Calculated properties

Crystal, Symmetry, Case, Method, Result
orthorhombic Zr6Ru5Pd intermetallic, Immm, -, PET-MAD-S 1.6 (machine-learned potential), E_form -0.71 eV/atom
monoclinic iron tantalum sulfide FeTa2S6, C2/m, "neutral Ta monovacancy, 27-atom supercell", HSE06, "near-Fermi-level density of states (DOS, window half-width ≈ 0.4 eV) 0.037 states/eV per atom; spin polarisation near the Fermi level 45.28 %; total magnetic moment per cell 7 Bohr magnetons; largest on-site spin moment 2.710 Bohr magnetons"
RbH2OF, Pnma, "Se substituting for F, 1 in 8", HSE06, calculated maximum gap around the Fermi energy 2.987 eV; calculated gap between the highest occupied and lowest unoccupied levels 1.798 eV; total magnetic moment per cell 1 Bohr magnetons; largest on-site spin moment 0.469 Bohr magnetons
tetragonal CoPd8 intermetallic, I4/mmm, -, PBEsol+DMFT, largest screened d-shell local moment in the paramagnetic phase 1.930 Bohr magnetons; largest instantaneous d-shell magnetic moment 2.021 Bohr magnetons